Simulation summary

CdIn2Se4 in P-42m, +2.25% shear strain between [110] and [001] by PET-OMAD-S+D3(BJ) (machine-learned potential) → energy relative to the unstrained structure 1.010 meV per atom, σ_shear 0.528 GPa
Ta2WCo9 in R3m, -0.75% uniaxial strain along [0001] by MACE-MPA-0 (machine-learned potential) → energy relative to the unstrained structure 0.746 meV per atom, uniaxial normal stress (compression negative) -2.671 GPa
α-TeVO4, +1.5% uniaxial strain along [100] by PET-OMat-S (machine-learned potential) → energy relative to the unstrained structure 0.756 meV per atom, uniaxial normal stress (compression negative) 1.206 GPa
CdZn2O3 in Cmc21, -2% biaxial strain in the (001) plane by MACE-MPA-0 (machine-learned potential) → energy relative to the unstrained structure 5.759 meV per atom, mean biaxial stress (tension positive) -3.407 GPa
ordered Ge0.25Si0.75O2 in C2, +1.5% biaxial strain in the (001) plane by PET-MAD-S 1.6 (machine-learned potential) → energy relative to the unstrained structure 1.116 meV per atom, mean biaxial stress (tension positive) 0.807 GPa
TiSiC2 in P6_3mc, -1.5% biaxial strain in the (0001) plane by PET-OMAD-S (machine-learned potential) → energy relative to the unstrained structure 5.561 meV per atom, mean biaxial stress (tension positive) -5.351 GPa
α-Mg, -1.5% biaxial strain in the (10-10) plane by MEAM (force field) → energy relative to the unstrained structure 2.355 meV per atom, mean biaxial stress (tension positive) -1.110 GPa
BiRuO3 in R3c, -4.5% uniaxial strain along [0001] by MACE-MPA-0 (machine-learned potential) → energy relative to the unstrained structure 5.641 meV per atom, uniaxial normal stress (compression negative) -3.030 GPa
GaAl3PAs3 in Cm, +1.6% uniaxial strain along [010] by GFN1-xTB (tight binding) → energy relative to the unstrained structure 1.407 meV per atom, uniaxial normal stress (compression negative) 1.273 GPa
Pb2CGe in R3m, +5.4% shear strain between [0001] and [1-100] by DFT (LDA) (remark: doubtful: it includes the strain energy of another functional's geometry) → energy relative to the unstrained structure 4.740 meV per atom
ordered Si0.5Sn0.5 in R3m, -1.5% biaxial strain in the (0001) plane by PET-OMat-S (machine-learned potential) → energy relative to the unstrained structure 4.073 meV per atom, mean biaxial stress (tension positive) -1.600 GPa
LuTiO3Cl in C2/m, -1.6% biaxial strain in the (010) plane by PET-MAD-S 1.6 (machine-learned potential) → energy relative to the unstrained structure 3.676 meV per atom, mean biaxial stress (tension positive) -2.594 GPa
Ti2NbVN4 in R3m, +3% biaxial strain in the (10-10) plane by GFN1-xTB (tight binding) → energy relative to the unstrained structure 15.63 meV per atom, mean biaxial stress (tension positive) 9.190 GPa
Ta3VO10 in Amm2, +1.6% biaxial strain in the (001) plane, other dimensions held by DFT-r2SCAN (remark: doubtful) → energy relative to the unstrained structure 5.445 meV per atom
TiPtSi2 in Pmn2_1, +2% biaxial strain in the (001) plane by PET-MAD-S 1.6 (machine-learned potential) → energy relative to the unstrained structure 9.106 meV per atom, mean biaxial stress (tension positive) 4.539 GPa
Ta5W2C7 in R-3m, -1% uniaxial strain along [1-100] by PET-OMat-S (machine-learned potential) → energy relative to the unstrained structure 1.225 meV per atom, uniaxial normal stress (compression negative) -3.791 GPa
ordered Ga0.5Al0.5N in R-3m, -2% biaxial strain in the (0001) plane by DFT-PBEsol → energy relative to the unstrained structure 15.20 meV per atom, mean biaxial stress (tension positive) -14.09 GPa
LuScTa2O8 in P2, +1.6% biaxial strain in the (001) plane, other dimensions held by DFT-PBE → energy relative to the unstrained structure 6.707 meV per atom, mean biaxial stress (tension positive) 5.671 GPa
TaNb4N5 in Amm2, +1.6% biaxial strain in the (001) plane by PET-MAD-S 1.6 (machine-learned potential) → energy relative to the unstrained structure 10.78 meV per atom, mean biaxial stress (tension positive) 9.891 GPa
LiNbO3 in C2/m, +0.8% uniaxial strain along [010] by DFT (LDA) → energy relative to the unstrained structure 0.364 meV per atom, uniaxial normal stress (compression negative) 1.317 GPa
ordered AlP0.5As0.5 in R3m, +2.4% biaxial strain in the (0001) plane by PET-MAD-S 1.6 (machine-learned potential) → energy relative to the unstrained structure 12.27 meV per atom, mean biaxial stress (tension positive) 3.682 GPa
Sb2SeTe2, sheet, +0.5% biaxial strain in its plane by DFT-PBEsol → energy relative to the unstrained structure 0.213 meV per atom, mean in-plane 2D stress (positive = tensile) 0.402 N/m
HfTa2Nb2N5 in I4mm, -0.75% biaxial strain in the (001) plane by SevenNet-0 (machine-learned potential) → energy relative to the unstrained structure 2.122 meV per atom, mean biaxial stress (tension positive) -4.148 GPa
T′-phase Pr2CuO4, +2.4% biaxial strain in the (001) plane, other dimensions held by PET-OMat-S (machine-learned potential) → energy relative to the unstrained structure 17.44 meV per atom, mean biaxial stress (tension positive) 7.755 GPa
Al3NPAs in P3m1, -1% biaxial strain in the (0001) plane by DFT-r2SCAN → energy relative to the unstrained structure 2.370 meV per atom, mean biaxial stress (tension positive) -2.130 GPa
In4NPAs2 in R3m, -4.5% uniaxial strain along [0001] by MACE-MPA-0 (machine-learned potential) → energy relative to the unstrained structure 15.54 meV per atom, uniaxial normal stress (compression negative) -4.321 GPa
CaMgCuS3 in P-6, +1% uniaxial strain along [0001] by MACE-MPA-0 (machine-learned potential) → energy relative to the unstrained structure 0.538 meV per atom, uniaxial normal stress (compression negative) 0.816 GPa
NiCu3 in R-3m, +1% biaxial strain in the (0001) plane, other dimensions held by CHGNet 0.3.0 (machine-learned potential) → energy relative to the unstrained structure 2.764 meV per atom, mean biaxial stress (tension positive) 3.709 GPa
TaInPCl, 2D form, +1.5% biaxial strain in its plane by MACE-MPA-0 (machine-learned potential) → energy relative to the unstrained structure 4.111 meV per atom, mean in-plane 2D stress (positive = tensile) 1.744 N/m
ordered NbAs0.125P0.875 in C2, +1.5% uniaxial strain along [100] by MACE-MPA-0 (machine-learned potential) → energy relative to the unstrained structure 3.583 meV per atom, uniaxial normal stress (compression negative) 4.789 GPa
SiO2 in Fd-3m, +1.2% uniaxial strain along [001] by DFT-PBE → energy relative to the unstrained structure 0.632 meV per atom, uniaxial normal stress (compression negative) 0.999 GPa
AlGa3O6 in Cm, +0.75% biaxial strain in the (001) plane by GFN1-xTB (tight binding) → energy relative to the unstrained structure 0.994 meV per atom, mean biaxial stress (tension positive) 1.896 GPa